about 10 Å of melt-quenched TaN sandwiched between fcc Cu(111) contacts, lowest in energy of 3 small cells sampled, bottom-to-top listing, close-packed rows in parallel, both electrodes aligned by r2SCAN (remark: a learned potential made the glass) -> q_Bader(N), interlayer average -1.66 e, q_Bader(Ta), interlayer average 1.79 e
alpha-quartz SiO2 in P3_221, Pb_Si center, most stable configuration of each charge state by r2SCAN (remark: the supercell may bias an open shell's anisotropy; not checked against measurements) -> slope of defect formation energy vs. (001) biaxial tensile strain, charge state -1, Fermi level at VBM -122 meV/%, strain derivative of the defect formation energy for uniaxial stress along [100] (tensile strain positive), charge state -1, EF at the VBM, minimum over defect orientations -84 meV/%, formation energy change per unit tensile strain under [100] uniaxial stress, highest value over orientations, q = -1, EF at the valence band maximum 2 meV/%